First-principles data

Formula, Space group, Method, Formation energy from the elements [eV/atom], observed
TiGe, Pnma, DFT (r2SCAN), -0.63, -
LiYb6Cu22, Fm-3m, DFT (r2SCAN), -0.14, -
Sr16Ca7AlVW7O48, "P1, no. 1", r²SCANh, -3.04, -
Na7EuBe8GeO4(AsO4)7, "C2, no. 5", DFT (r2SCAN), -2.14, -
Li4Ag19GaBr24, P3m1, r²SCAN+D4, -0.60, -
Nd6GeV5O24, "Imm2, no. 44", DFT (r2SCAN), -3.09, -
beta-Ga2Se3, Cc, hybrid DFT (HSE06), -0.70, Ga2Se3 (phase not stated): formation enthalpy -406 kJ/mol
Hf2Te7, "P21/m, no. 11", r²SCAN+D4, -0.64, -
CsCuAu4, "Cmmm, no. 65", DFT (r2SCAN), -0.12, -
NiO2, Pnnm, r²SCAN+rVV10, -0.86, -
Ti4Co7Si4, "P-43m, no. 215", DFT (r2SCAN), -0.67, -
BaSrCeO4, "Pnma, no. 62", r²SCANh, -3.25, -
CsPbF3, "Cmcm, no. 63", hybrid DFT (HSE06), -2.55, -
CsSc13In12Hf5Se36, "P2/m, no. 10", r²SCAN+rVV10, -1.42, -
PdCu4AgAu6, Pmmm, DFT (r2SCAN), -0.09, -
Hg2AlBr2Cl3, "P21, no. 4", r²SCAN+rVV10, -1.13, -
NaMg2Ta3Re2, P4/mmm, DFT (r2SCAN), 0.04, -
Ba2LuHfHO5, "Pmc21, no. 26", DFT (r2SCAN), -3.18, -
BaPd5, "Pnma, no. 62", DFT (r2SCAN), -0.28, -
HfTe2, "Fd-3m, no. 227", r²SCAN+rVV10, -0.96, -
Be3TaN3, "P-6m2, no. 187", DFT (r2SCAN), -1.22, -
La7Ni8ScO16(O2)8, "P1, no. 1", r²SCAN+U, -1.87, -
TiGeO3, "R-3, no. 148", r²SCAN+U, -2.46, -
Li2ZnSe2, "P42/nmc, no. 137", r²SCAN+rVV10, -1.09, -